Calculated properties

* Co₇Ge₂ [#12]: r²SCAN density 9.14 g/cm³, energy above competing phases 95 meV/atom, cohesive energy 4.49 eV/atom, states at Fermi level 0.84 per eV per atom
* HoOCl [#129]: r²SCAN+rVV10 density 7.37 g/cm³, energy above competing phases -115 meV/atom
* YCu₁₆Zn₇AlSi₇Te₃₂ [#8]: HSEsol density 5.76 g/cm³, energy above competing phases 29 meV/atom
* RbSc₂B₂O₂ [#164]: r²SCAN density 4.28 g/cm³, energy above competing phases 175 meV/atom, cohesive energy 5.77 eV/atom, states at Fermi level 0.17 per eV per atom
* Hf₃Ta₂Si₃B [#193]: r²SCAN density 11.65 g/cm³, cohesive energy 6.97 eV/atom, states at Fermi level 0.256 per eV per atom
* LiNbO₂ [#194]: r²SCAN density 5.75 g/cm³, energy above competing phases -116 meV/atom, cohesive energy 6.03 eV/atom
* orthorhombic WF₆: r²SCAN+rVV10 density 5.24 g/cm³, energy above competing phases -532 meV/atom, cohesive energy 4.84 eV/atom; vs expt.: density = 4.56 g/cm³ (orthorhombic)
* GdO [#166]: r²SCAN+rVV10 density 7.64 g/cm³, energy above competing phases 75 meV/atom, cohesive energy 6.64 eV/atom
* AlIrCl₆ [#13]: r²SCAN+rVV10 density 4.07 g/cm³, energy above competing phases 6 meV/atom, cohesive energy 3.69 eV/atom
* KDySiO4 [Pnma]: r²SCAN density 4.84 g/cm³, energy above competing phases 42 meV/atom
* Li₃La₈CuNb₄O₂₄ [#2]: r²SCAN density 6.21 g/cm³, energy above competing phases 30 meV/atom, cohesive energy 6.58 eV/atom
* Tl₂Zn₂Mo₃O₁₂ [#198]: r²SCAN density 5.47 g/cm³, energy above competing phases 11 meV/atom, cohesive energy 4.92 eV/atom